DFT results

Crystal, Space group, Method, V_zz(Hf) [×10²¹ V/m²], η_Q(Hf), Hf quadrupolar coupling constant C_Q (absolute value) [MHz], Highest Hf NQR frequency [MHz], V_zz(Ti) [×10²¹ V/m²], η_Q(Ti)
tetragonal ordered MgHf0.5Ti0.5Rh2, P4/mmm, r2SCAN meta-GGA, 0.24, 0.00, 19.5, 4.17, -0.12, 0.00